Q: What does r2SCAN+U+rVV10 shifted to the HSE06 gap give for tetragonal Br4Cl2K2Mn (#139)?
A: The long-wavelength refractive index is 2.24, the optical permittivity ε_opt is 5.03, the refractive index at 589 nm is 3.06, the Δn (long-wavelength limit) is 0.263, the birefringence at 589 nm is 0.868 and the direct absorption onset at α = 1 μm⁻¹ is 1.42 eV.